Computed values

Crystal & Symmetry & Case & Functional & Remark & Result \\
\hline
SrPbTiSnO6 & R3m, no. 160 & ε_[0001] = +1.5%, uniaxial & PBE & - & energy relative to the unstrained cell 1.579 meV/atom; uniaxial stress, positive in tension 2.794 GPa \\
hcp Au & P6_3/mmc, no. 194 & -1.6% equibiaxial strain in (11-20) & PBE+D3 & doubtful & energy relative to the unstrained cell -0.010 meV/atom \\
Ba3HfSn2O9 & P4/mmm, no. 123 & under uniaxial strain of +1% in the [110] direction, other dimensions fixed & PET-MAD-S 1.6 (machine-learned potential) & - & energy relative to the unstrained cell 1.313 meV/atom; uniaxial stress, positive in tension 2.863 GPa \\
cubic BaZrO3 & Pm-3m & -3% biaxial strain in the (001) plane & PET-MAD-S 1.6+D3(BJ) (machine-learned potential) & - & energy relative to the unstrained cell 32.89 meV/atom; mean in-plane stress, positive in tension -12.71 GPa \\
stibnite-type Bi2S3 & - & +2.4% equibiaxial strain in (001) & PET-OMat-S+D3(BJ) (machine-learned potential) & - & energy relative to the unstrained cell 6.922 meV/atom; mean in-plane stress, positive in tension 1.723 GPa \\
AgTe2Se & I4/mmm, no. 139 & under uniaxial strain of -4.5% in the [001] direction, other dimensions fixed & r2SCAN & doubtful & energy relative to the unstrained cell 17.62 meV/atom \\
Ga4AlP4As & Imm2, no. 44 & +1.6% equibiaxial strain in (001) & GFN1-xTB (tight binding) & - & energy relative to the unstrained cell 3.427 meV/atom; mean in-plane stress, positive in tension 1.507 GPa \\
B2 AuCd & Pm-3m, no. 221 & +2.4% equibiaxial strain in (001) & PBEsol & doubtful: the k-mesh, or the interpolation on it, may be too coarse & energy relative to the unstrained cell 0.990 meV/atom; mean in-plane stress, positive in tension 0.826 GPa \\